DFT results

Calculations on BaAgSi (Immm) with r²SCAN yield an E<sub>form</sub> of -0.38 eV per atom.